Computed values

1. Bi3SbTe6 in Cm: HSE06@PBE computed band gap 0.43 eV
2. CrWCN in P3m1: DFT (LDA) computed band gap 0.00 eV